Calculations on a neutral Ge vacancy (VGe) in a sheet of Ge$_{6}$Se$_{8}$Sn (supercell size: 30 atoms) with GAM yield an electron affinity of 4.55 eV.
Calculations on an atomically thin sheet of ordered HfS$_{1.5}$Se$_{0.5}$ (No. 164) (1 ML) with HSE06+D3 yield an electron affinity of 5.01 eV.
Calculations on an atomically thin sheet of ClSSc (No. 59) (3 monolayers) with rev-vdW-DF2 yield an electron affinity of 4.93 eV.
Calculations on a (100)-oriented surface of O$_{2}$Sr (No. 71) (6.3-Å-thick slab) with r2SCAN yield an electron affinity of 1.21 eV.
With r²SCAN+rVV10, we obtain for a (110)-oriented surface of OSZn$_{2}$ (No. 122) (7.0-Å-thick slab) an electron affinity of 4.04 eV.
Calculations on a (100)-oriented surface of ordered In$_{0.6}$Al$_{0.4}$As$_{0.8}$Sb$_{0.2}$ (No. 44) (8.5-Å-thick slab) with WC yield an electron affinity of 3.88 eV.
Calculations on a (101)-oriented surface of Ba$_{3}$In$_{2}$O$_{4}$S$_{2}$ (No. 139) (8.4-Å-thick slab) with HISS yield an electron affinity of 3.42 eV.
With r2SCAN, we obtain for a (100)-oriented surface of NiO$_{3}$Tl (No. 62) (5.3-Å-thick slab) an electron affinity of 5.98 eV.
Calculations on a (010)-oriented surface of Cu$_{2}$Na$_{2}$S$_{4}$Zr (No. 12) (5.5-Å-thick slab) with r2SCAN yield an electron affinity of 3.17 eV.
With HISS, we obtain for a (010)-oriented surface of FeSSe (No. 14) (8.3-Å-thick slab) an electron affinity of 3.87 eV.
Calculations on a (100)-oriented surface of ordered In$_{0.8}$Ga$_{0.2}$As$_{0.4}$Sb$_{0.6}$ (No. 119) (4.4-Å-thick slab) with r2SCAN yield an electron affinity of 4.24 eV.
With LDA+SOC, we obtain for a (001)-oriented surface of CdF$_{4}$Rb$_{2}$ (No. 139) (13.8-Å-thick slab) an electron affinity of 2.30 eV.